First-principles data

We ran r2SCAN+rVV10//rev-vdW-DF2 on C2H2 on the Al/Cu-terminated η2-CuAl(001) surface, with a the longest and b the shortest cell axis (remark: the same calculation in rev-vdW-DF2 missed its lab check on binding energies) and found that its adsorption Gibbs free energy ΔG_ads(T, p) at T = 200 °C and p = 10 Pa, harmonic approximation is -0.85 eV, its adsorption Gibbs free energy ΔG_ads(T, p) at T = 300 °C and p = 10 Pa, harmonic approximation is -0.60 eV and its adsorption Gibbs free energy ΔG_ads(T, p) at T = 400 °C and p = 10 Pa, harmonic approximation is -0.35 eV.